Computed values

[r²SCAN+rVV10] shorted MIM structure with cobalt-terminated CoAl(001) plates and a (001)-oriented P4mm KNbO3 insulator, 16 cation-plane slab terminated by NbO2 at the bottom and KO at the top, CoAl electrodes (CsCl structure type) strained in-plane to the film, abrupt interfaces, single domain, P up (away from the bottom interface), planes counted starting at the interface P points away from (remark: not checked against measurements): electronic density of states D(EF) in cation layer 13 = 0.0054 per eV per cation, electronic density of states D(EF) in cation layer 14 = 0.0011 per eV per cation, electronic density of states D(EF) in cation layer 15 = 0.11 per eV per cation, electronic density of states D(EF) in cation layer 16 = 0.020 per eV per cation